DFT results

When Ga4In2N2SbAs3 (P1) is calculated with r²SCAN, the volume is 21 A^3/atom. When Cs2PbZn2Se4 (C2/m) is calculated with r²SCAN, the volume is 31 A^3/atom.